Computed values

1. rubidium lithium lutetium chloride Rb2LiLuCl6 (Fm-3m), neutral lutetium vacancy, 40-atom cell: PBEsol calculated widest gap in the density of states around E_F 3.226 eV, calculated occupied-unoccupied gap 0.000 eV
2. yttrium osmium silicide YOs2Si2 (I4/mmm), (100) surface plane, 8.2 Å film: vdW-DF3-opt1 (remark: doubtful: it includes the strain energy of another functional's geometry) specific surface energy 2.7 J/m2
3. ordered Mg0.375Cd0.25Zn0.375S (Pm), substitutional indium on the magnesium site (site 3 of 3), 1 in 6: PET-OMat-S (machine-learned potential) ΔE_sub 2.4 eV
4. ordered In0.75Ga0.25As (Cm): PBEsol calculated occupied-unoccupied gap 0.000 eV
5. zirconium iridium phosphide ZrIr5P (P4/mmm), substitutional hafnium on the zirconium site, 1 in 4: PBEsol ΔE_sub -0.2 eV
6. ordered Hg0.875Zn0.125Te (Amm2), substitutional aluminum on the mercury site (site 2 of 4), 1 in 14: optB88-vdW (remark: doubtful: it includes the strain energy of another functional's geometry) ΔE_sub -0.7 eV
7. (100)-oriented perovskite gadolinium nickelate surface (Pnma), 8.2 Å film: HSE06 magnetic moment 1.6 μ_B/atom
8. Ag4TaVP2O12 (Cm): r2SCAN (remark: doubtful: it includes the strain energy of another functional's geometry) Ag2VPO6–Ag2TaPO6 mixing energy (C2/m endmembers as reference) 6.759 meV/atom
9. AuAg4Al intermetallic (Cmmm), (010) surface plane, 18.8 Å film: r2SCAN+SOC calculated energy gap 0.0 eV
10. titanium nickel silicide TiNi2Si3 (I4/mmm), (101) surface plane, 11.0 Å film: r2SCAN vacuum work function 4.6 eV
11. Be2H4BNO3F2 (R3), substitutional tin on the boron site, 1 in 4: HSE06+D3 lattice parameter a 4.520 angstrom, c lattice constant 19.23 angstrom, avg. dopant–NN distance (3 neighbors) 1.966 angstrom, change in cell volume per atom 4.255 %
12. (010)-oriented ordered Mg0.25Cd0.25Zn0.5Se surface (Cm), 10.3 Å film: PET-OMat-S (machine-learned potential) specific surface energy 0.3 J/m2
13. V3Pd2 intermetallic (I4/mmm), substitutional titanium on the vanadium site (13-fold site), 1 in 15: r2SCAN-L density of states within about 0.4 eV of the Fermi energy 0.917 states/eV per atom
14. Au5Sn (R32), Sc substituting for Sn, 1 in 4: r2SCAN lattice parameter a 5.108 angstrom, c lattice constant 14.55 angstrom, avg. dopant–NN distance (12 neighbors) 2.910 angstrom, change in cell volume per atom -0.696 %
15. ordered Hf0.5Zr0.5SSe (P2_1/m): HISS calculated energy gap 1.7 eV
16. ordered Sn0.25Si0.25Ge0.5 (P1), neutral antisite silicon on the germanium sublattice (site 6 of 8), 32-atom cell: r2SCAN average nearest-neighbor outward relaxation at the defect site -0.030 angstrom, largest displacement of a host atom 0.036 angstrom